r²SCAN gives barium replacing yttrium (site 2 of 2) in h-YInO₃ (1 in 6) a total magnetic moment per cell of 1.001 Bohr magnetons and a maximum site-projected spin moment of 0.091 Bohr magnetons.
optB88-vdW gives a neutral vacant palladium site (site 4 of 5) in ZrTiPd₁₄ (No. 123) (32-atom cell, from the pure elements) (remark: doubtful: it includes the strain energy of another functional's geometry) a formation enthalpy of 1.3 eV.
mBEEF gives gold replacing palladium in Y₃PdAg₂ (No. 123) (1 in 4) (remark: doubtful: it includes the strain energy of another functional's geometry) a substitutional energy of -0.2 eV.
MACE-MPA-0 (machine-learned potential) gives a neutral vacant germanium site in YAlGe₂O₇ (No. 5) (33-atom cell, from the pure elements) a formation enthalpy of 10.3 eV.
r²SCAN gives a neutral vacant palladium site (6-fold site) in Pd₇ZnAs₂Te₂ (No. 139) (24-atom cell, from the pure elements) (remark: doubtful) a formation enthalpy of 1.9 eV.
HSE06 predicts that the (110) surface of VNi2Al (P4/mmm) (9.3 Å film) (remark: doubtful: it includes the strain energy of another functional's geometry) has a surface energy of 2.1 J m-2.
SCAN predicts that YbPdIr (No. 74) has a density of states N(E) averaged over approximately E_F ± 0.4 eV of 0.500 states/eV per atom.
LAK gives the (010) surface of Pb4SnSe4Te (Cm) (8.7 Å film) (remark: doubtful: it includes the strain energy of another functional's geometry) a surface energy of 0.2 J m-2.